Calculated properties

According to optB88-vdW//rev-vdW-DF2, the reaction Ru(cymene)(tmm)* → Ru(CH2C(CH)CH2)(cymene)* + H* on Ru(0001) precovered with 7.5 NH per nm² (1.59 nm² cell, cymene: p-cymene, tmm: trimethylenemethane) (remark: the same calculation in rev-vdW-DF2 missed its lab check on clean surfaces' barriers; the layer has a lower arrangement that the search missed; any barrier to entering the layer is left out) has a transition-state energy relative to the gas-phase reactant of -0.21 eV.
According to r2SCAN+rVV10//rev-vdW-DF2, HCOOH* dissociation into HCOO* + H* on the Rh(111) surface at an acac coverage of 1.3 nm⁻² (1.57 nm² cell, acac: acetylacetonate) (remark: the same calculation in rev-vdW-DF2 missed its lab check on clean surfaces' barriers; any barrier to entering the layer is left out; the slab's lower magnetic state isn't used) has a transition-state energy relative to the gas-phase reactant of -0.60 eV.
At the RPBE//rev-vdW-DF2 level, HCOOH* → CHOH* + O* on Ir(111) precovered with 1.9 hfac nm⁻² (1.61 nm² cell, hfac: hexafluoroacetylacetonate) (remark: any barrier to entering the layer is left out) shows a transition-state energy relative to the gas-phase reactant of 1.68 eV.
According to RPBE//rev-vdW-DF2, the elementary step Al(CH3)3* → Al(CH3)2* + CH3* on Mo(110) at an O precoverage of 6.2 nm⁻² (cell cross-section 1.12 nm^2) has a transition-state energy relative to the gas-phase reactant of 0.15 eV.
According to optB88-vdW//rev-vdW-DF2, the reaction Al(Cp)* → Al* + (Cp)* on Al/Ru-terminated RuAl(110) (remark: the same calculation in rev-vdW-DF2 missed its lab check) has a transition-state energy relative to the gas-phase reactant of -2.52 eV.
At the r2SCAN+rVV10//rev-vdW-DF2 level, the AlH(CH3)2* → AlH(CH3)* + CH3* step on an Al-terminated θ-CuAl2(001) slab carrying 2.2 co-adsorbed hfac per nm² (1.83 nm² cell, hfac: hexafluoroacetylacetonate) (remark: the same calculation in rev-vdW-DF2 missed its lab check on clean surfaces' barriers; counts from the reactant's rearranged layer; the search may have missed a lower arrangement of the layer) shows a transition-state energy relative to the gas-phase reactant of -1.45 eV.
At the rev-vdW-DF2 level, SiI3CH3(ads) → SiI2CH3(ads) + I(ads) on C54-TiSi2(131) (Si/Ti termination, a < b < c) (remark: this method missed its lab check; it probably has a faster way to split; further bonds break past the saddle) shows a transition-state energy relative to the gas-phase reactant of -2.74 eV.
At the optB88-vdW//rev-vdW-DF2 level, Pt(CH3)2(CO)2* → Pt(CH2)(CH3)(CO)2* + H* on Si-terminated PtSi(011) (b < a < c) with 17.7 Pt nm⁻² preadsorbed (cell cross-section 1.58 nm^2) (remark: the same calculation in rev-vdW-DF2 missed its lab check on clean surfaces' barriers; the surface itself rearranges; only an estimate, as no saddle converged) shows a transition-state energy relative to the gas-phase reactant of -1.80 eV.
According to optB88-vdW//rev-vdW-DF2, the reaction Si3H8* → SiH3SiHSiH3* + H* on Si-terminated MnP-type RhSi(011) (axes b < a < c) precovered with 10.1 F per nm² (1.58 nm² cell) (remark: the same calculation in rev-vdW-DF2 missed its lab check on clean surfaces' barriers; the layer has a lower arrangement that the search missed; the surface itself rearranges; counts from the reactant's rearranged layer; the top may be too high, as its layer is in a higher form than the reactant's; may include a further rebuilding of the surface; any barrier to entering the layer is left out; DFT didn't follow the whole path) has a transition-state energy relative to the gas-phase reactant of -0.79 eV.